Crystal  Space group  Case  Functional  Remark  Isotropic hyperfine constant a of yttrium-89 [MHz]  Y-89 axial HFCC b (A∥ = a_iso + 2b) [MHz]
cubic Y2O3  Ia-3  N on O's site next to N on O's site, charge -1, spin 1/2, about C2 symmetry, nucleus: Y with 2 N at 2.25 to 2.26 Å and 4 O at 2.30 to 2.35 Å, 2.25 Å from the atom with the most spin  DD-PBE0 on HSE06 geometries  this charge is never the stable one; the isotropic part lacks core polarization  13.3  0.17